Calculated properties

When the reaction SiHCl3(g) → SiHCl2* + Cl* (dissociative adsorption) at the two atoms of one dimer (bare Si and bare Si) on otherwise H-covered Si(001)-2×1, with one Sn atom in the nearest like top site that isn't bonded to the site (2.36 nm² cell) is calculated with r2SCAN+rVV10 (remark: not checked against measurements), the adsorption energy prior to reaction, negative for binding is -0.37 eV and the reaction energy from separated reactants to product is -2.44 eV.

We ran HSE06-D3(BJ)//r2SCAN+rVV10 with a CCSD(T) cluster correction on the etch step (*Si)3SiF + H2O(g) → (*Si)2SiF(OH) + *SiH (H2O breaking the Si-Si back bond) on Si(111), with one F on each top Si atom (1.15 nm² cell) (remark: not checked against measurements) and found that its pre-reaction adsorption energy (negative = favorable) is -0.19 eV and its product energy relative to the separated reactants is -0.24 eV.

We ran HSE06-D3(BJ)//r2SCAN+rVV10 with a ωB97M-V cluster correction on the reaction Si-H* + Si2Cl6 → Si-Si(SiCl3)Cl2* + HCl (ligand exchange on a hydrogen-ended surface; SiCl3 = trichlorosilyl) on 4H-SiC(0001), with one H on each top Si atom (0.98 nm² cell) (remark: not checked against measurements; on the hexagonally stacked one of this polytype's two terraces) and found that its adsorption energy prior to reaction (negative values indicate binding) is -0.58 eV, its overall reaction energy ΔE (isolated reactants → isolated products) is 0.91 eV, its energy of the adsorbed products relative to the separated reactants, prior to desorption is 0.69 eV and its energy of desorption of the volatile reaction product is 0.22 eV.

We ran RPBE//r2SCAN+rVV10 on the etch step (*O)2SiF2 + HF(g) → (*O)SiF3 + *OH (HF breaking the Si-O back bond, with a neighbouring group of the surface as the proton's relay; once the site has reacted with 1 HF) on non-crystalline SiO<sub>2</sub> with free OH at an areal density of 1.4 nm⁻² (at the Si that starts bonded to F at 1.58, F at 1.58, O at 1.59 and O at 1.60 Å, whose 1.60 Å bond breaks, 1.45 nm² cell) (remark: not checked against measurements; one patch of a glass that a learned potential made; one site of one small amorphous model; the surface is metastable, as it has a lower form) and found that its pre-reaction adsorption energy (negative = favorable) is -0.20 eV.

We ran r2SCAN+rVV10 on the etch step *GaF2 + HF(g) → *GaF2-F + H (on 1 O) (HF splitting its H-F bond; once the site has reacted with 2 HF) on bare a-InGaZnO<sub>4</sub> (1.16 nm² cell) (remark: not checked against measurements; one patch of a glass that a learned potential made) and found that its pre-reaction adsorption energy, negative for a bound state is -0.56 eV.

We ran rev-vdW-DF2//r2SCAN+rVV10 on the etch step CF4(g) → CF3 (on 1 O) + F (on 1 Ti) (CF4 breaking its C-F bond) on adsorbate-free anatase TiO<sub>2</sub>(101) (1.16 nm² cell) (remark: not checked against measurements) and found that its pre-reaction adsorption energy, negative for a bound state is -0.19 eV and its reaction energy relative to the separated reactants is -1.14 eV.

When the etch step F2(g) → F (on a further Si and a further Ge) + F (on its neighbour Ge), with the surface's Si-Ge parted (the first reaction of F2 near the Ge-Ge back bond of (*Ge)2(*SiF)GeF) on Si<sub>0.5</sub>Ge<sub>0.5</sub>(100) (2×1) reconstruction with one F on each atom of the dimers (1.22 nm² cell) is calculated with r2SCAN+rVV10 (remark: not checked against measurements; one random arrangement of the alloy), the pre-reaction adsorption energy, negative for a bound state is -0.28 eV and the reaction energy relative to the separated reactants is -5.06 eV.

When the reaction Si2H6(g) → Si2H5* + H* (dissociative adsorption) at the two atoms of one dimer (bare Si and bare Si) on clean Si(001)-2×1, with one Sb atom in the nearest like top site that isn't bonded to the site (2.36 nm² cell) is calculated with HSE06-D3(BJ)//r2SCAN+rVV10 (remark: not checked against measurements), the adsorption energy prior to reaction, negative for binding is -0.78 eV and the reaction energy from separated reactants to product is -2.78 eV.